Simulation summary

According to HISS, interstitial H$_{2}$ in an amorphous In–Ga–Zn oxide with atomic ratio In:Ga:Zn = 1:4:1 (averaged over sites bordering voids) (remark: a learned potential made the glass; not checked against measurements) has a lowest single-hop barrier (charge 0, H2 moves to another place) of 1.14 eV and a lowest single-hop barrier (charge 0, from H2 to one H on metal and a hydroxyl) of 0.92 eV.